TaNbRhIr (I-4m2) by DFT (r2SCAN) → interband imaginary permittivity ε″ at 0.5 eV 81, interband imaginary permittivity ε″ at 0.75 eV 28, interband imaginary permittivity ε″ at 1 eV 19, interband imaginary permittivity ε″ at 1.25 eV 11, interband imaginary permittivity ε″ at 1.5 eV 12, interband imaginary permittivity ε″ at 2 eV 25